First-principles data

Within LDA on r²SCAN+rVV10 geometries, a substrate-free Hf0.5Zr0.5O2 film with a thickness of 5 cation layers, cut parallel to the (111) plane of the polar Pca21 crystal (polar axis c, Hf and Zr in alternate planes, 1×2 cell, with 3 × (F⁻ added on the positive face and O replaced by F on the negative face) per 91 Å² cell) (remark: not checked against measurements) is found to have an energy of the uncleaved crystal above the bulk monoclinic phase (space group P21/c) of 43.3 meV per cation and a vacuum level on the side the polarization points toward minus that on the opposite side of 0.52 eV.
the asymmetric 38.2° tilt grain boundary about [111], (0 1 -1)/(-5 8 -3) in fcc Rh was studied in GGA-PBEsol (remark: not checked against measurements), where its GB energy equals 1.76 J m-2.
Within RPBE//rev-vdW-DF2, the dissociation of adsorbed (CH3)3CNH into adsorbed (CH3)3CN and H on Mo(321) is found to have a reaction barrier measured from the adsorbed reactant of 1.28 eV.
Lu-doped InGaZnO4 (R3m, 6.25% of Zn sites, 7.7×10²⁰ cm⁻³) (crystal with Ga and Zn in separate layers, periodic array of neutral dopants, at the undoped r2SCAN lattice, no spin-orbit coupling) was studied in r2SCAN meta-GGA (remark: not checked against measurements), where its Fermi energy measured from the bottom of the conduction band equals 0.988 eV.
Within GGA-PBEsol, Nb,N-codoped polar orthorhombic HfO2 (Pca2₁) with Nb on 12.5% of cation sites and N on 6.25% of anion sites (stress-free, one quasi-random Hf28Nb4O60N4 cell, uniform polarization reversal with oxygen crossing the cation planes, through Pbcm) (remark: not checked against measurements) is found to have a polarization reversal barrier of 151.5 meV per formula unit, an energy difference between the reversed and initial states at fixed dopant positions of 11.2 meV per formula unit and a spontaneous polarisation along c, taken as half the switched charge of 67.0 μC/cm2.
Within a collision-limit estimate on PBE0-D3(BJ), the gas-phase reaction IrF → Ir + F (remark: not checked against measurements; spin-orbit coupling is treated only roughly) is found to have an upper-bound log10 k(p→∞) at 200 °C, with k in s⁻¹ of -25.0, an upper-bound log10 k(p→∞) at 300 °C, with k in s⁻¹ of -18.0 and an upper-bound log10 k(p→∞) at 400 °C, with k in s⁻¹ of -13.0.
the fcc Cu(111) / D022 Al3Nb(112) junction (listed from the bottom up, matched at 15:3 surface cells, strained by up to 2.1%, each crystal's close-packed rows turned from the last one's by 11°) was studied in RPBE (remark: the same calculation in r2SCAN missed its lab check; an idealized interface), where its Wad (Al3Nb on Cu) equals 2.24 J m-2.
Within r²SCAN+rVV10, a single Y adatom on suspended single-layer 1H-MoS2 in which one vertical S pair is replaced by O (remark: not checked against measurements) is found to have a permeation barrier across the sheet, referenced to the landing site of 4.16 eV.
Within ωB97M-V//ωB97X-D3(BJ), the gas-phase dissociation Hf(SiMe3)(OMe)3⁺ → Hf(OMe)3 + SiMe3⁺ (remark: not checked against measurements) is found to have a reaction energy for dissociation at 0 K of 1.88 eV.
A Ga atom (bonded to 4 O; 3.58 Å from the defect) at an O vacancy (charge +2; the missing O was bonded to 2 In and 2 Zn; nearest metals Zn at 2.2 Å, Zn at 2.7 Å, In at 2.9 Å, Ga at 3.1 Å and Ga at 3.1 Å) in amorphous InGaZnO_x (In/Ga/Zn molar ratio 3/1/1) was studied in HSE06 on r²SCAN geometries (remark: such values missed their lab check; a learned potential made the glass), where its ⁷¹Ga quadrupole coupling constant (C_Q) equals 8.6 MHz.
The reaction O-H* + WF6 → O-WF5* + HF at a full inhibitor layer of bis(dimethylamino)dimethylsilane (bound by SiMe2(NMe2)2 + H* → SiC4H12N* + C2H7N; 1.8 per nm²), less one molecule per cell, on amorphous Al2O3 with 7.2 OH/nm² (1.11 nm² cell) was studied in r²SCAN+rVV10 (remark: not checked against measurements; one patch of a glass that a learned potential made; the slab has a lower form), where its TS energy relative to separated reactants equals -0.34 eV, its ETS − EIS, with the adsorbed state as initial state (IS) equals 0.75 eV and its increase in TS energy caused by the inhibitor, relative to the uninhibited surface, each at its best site equals 0.38 eV.
The reaction Ru(tmm)(CO)3 → Ru(tmm)(CO)2* + CO (Ru(tmm)(CO)3 = tricarbonyl(trimethylenemethane)ruthenium) on AlN(0001) with every outermost Al atom capped, 75% by NH2 and 25% by NH3 (1.00 nm² cell) was studied in r²SCAN+rVV10 (remark: this method missed its lab check on barriers; the polar slab has an unscreened field; the saddle may be that of another motion), where its ETS − EIS, with the adsorbed state as initial state (IS) equals 1.81 eV and its TS energy relative to separated reactants equals 1.28 eV.
Within rev-vdW-DF2, AlHBr adsorbed on Al/Sc-terminated Al3Sc(111) is found to have a Bader charge on the adsorbate (net) of -0.38 e, a work function shift on adsorption at 1 adsorbate per 1.16 nm² of 0.41 eV and an ω_max of the adsorbate (harmonic) of 1463 cm^-1.
e + SbClBr2 → Br + SbClBr+ + 2e (dissociative ionization, gas phase) was studied in PBE0-D3(BJ)//ωB97X-D3(BJ) (remark: not checked against measurements), where its thermodynamic threshold energy at 0 K equals 11.01 eV.
A Sn atom occupying an Y lattice site (Sn_{Y}) in trigonal YOF was studied in DD-RSH-CAM, where its shortest Sn–O bond length, q = +1 equals 1.98 angstrom, its magnitude of the Sn displacement from its lattice site for defect charge +1 equals 0.19 angstrom, its shortest Sn–O bond length, q = -1 equals 2.13 angstrom and its magnitude of the Sn displacement from its lattice site for defect charge -1 equals 0.14 angstrom.
Within ωB97X-D3(BJ), gaseous CoH(CH3O)Cp(CO) is found to have a molecular dipole moment of 3.32 D.
HF2⁻-mediated Si–Si scission of SiH2(OH)-Si(SiH3)(GeH3)2 (a cluster representing SiGe) in aqueous medium (3 further explicit waters, etchant at 1 mol/L, associative path) was studied in LC-ωPBE-D3(BJ)/SMD//B3LYP-D4 (remark: this method missed its lab check), where its Gibbs free energy of association of the separated reactants into the reactant complex at 25 °C equals 22.3 kJ/mol, its Gibbs activation energy ΔG‡ of TS1 measured from the separate reactants (2 H transfers with formation of the Si-F bond, 25 °C) equals 50.9 kJ/mol, its free energy of intermediate 1 (adduct) at 25 °C with respect to the separated reactants equals 32.1 kJ/mol, its G_rel of the second TS (Si–Si bond rupture, 25 °C, zero at the isolated reactants) equals 57.7 kJ/mol, its Gibbs free energy of the second intermediate (bond cleaved, new group on the central atom) relative to the separated reactants at 25 °C equals 48.1 kJ/mol and its G_rel of the 3rd TS (H transfer, T = 25 °C, zero at separated reactants) equals 56.6 kJ/mol.
Within PBE0-D3(BJ) on r²SCAN+rVV10 geometries, the reaction Hf-O + H2 → Hf-H + H-O of one molecule with one Hf-O bond in a-HfO2 (at one 2.35 Å bond picked for a low transition state, with the attacked Hf bonded to 6 O, and the leaving O to 3 Hf at angles of 101° and 139° to the bond) (remark: not checked against measurements; a learned potential made the glass; the search is unsure in glasses with a metal) is found to have an energy of the pre-reaction complex relative to the gas-phase molecule and the bare glass of 0.40 eV.
(cyclopentadienyl)tris(dimethylamido)hafnium adsorbed on a full inhibitor layer of ethanethiol (bound by EtSH → C2H5S* + ½ H2; 6.1 per nm²) on bare (111) face of copper (1.48 nm² cell) was studied in r²SCAN+rVV10 (remark: not checked against measurements), where its energy of molecular adsorption, with negative values meaning bound equals -0.53 eV.
Within a collision-limit estimate on ωB97M(2)//PBE0-D3(BJ), the gas-phase reaction [Be(OMe)2]2 → 2 Be(OMe)2 (remark: not checked against measurements) is found to have an upper-bound log10 k(p→∞) at 200 °C, with k in s⁻¹ of -4.0, an upper-bound log10 k(p→∞) at 300 °C, with k in s⁻¹ of 0.5 and an upper-bound log10 k(p→∞) at 400 °C, with k in s⁻¹ of 3.6.
The reaction Cl* + H* → HCl(g) (recombinative desorption; both atoms leave one Si atom) with both atoms from the first of two neighbouring top atoms that aren't dimerised (SiH-Cl and SiH-H) on Si(001)-(2×1):H surface, apart from the reacting sites (2.36 nm² cell) was studied in HSE06-D3(BJ)//r²SCAN+rVV10 (remark: not checked against measurements), where its energy of reaction to the separated products equals 2.45 eV, its energy of reaction to the adsorbed products (desorption not included) equals 2.13 eV and its energy needed to release the adsorbed product into the gas phase equals 0.32 eV.
Within HSE06 on r²SCAN geometries, an O atom (bonded to 3 In and 1 Ga; to 3 In without the defect; 3.15 Å from the defect) at interstitial H (charge -1; as a hydroxyl; nearest metals Ga at 2.4 Å, In at 2.6 Å, In at 2.7 Å, In at 3.2 Å and In at 3.2 Å) in amorphous In-Ga-Zn oxide (In:Ga:Zn = 2:2:1) (remark: such values missed their lab check; a learned potential made the glass; metals trap two of the electrons, and in HSE06 such forms are almost never as stable as charge +1; includes a lasting rearrangement of the glass) is found to have a NQCC C_Q for ¹⁷O of -1.45 MHz.
the gas-phase dissociation CrO2Br → CrO2 + Br was studied in B2GP-PLYP-D3(BJ)//ωB97X-D3(BJ) (remark: not checked against measurements; spin-contaminated), where its bond dissociation energy at 0 K equals 3.51 eV.
gaseous TiF(NH3) (name: amminefluorotitanium) was studied in r²SCAN-D4//ωB97X-D3(BJ) (remark: not checked against measurements), where its vertical detachment energy (VDE) of the anion equals 0.47 eV.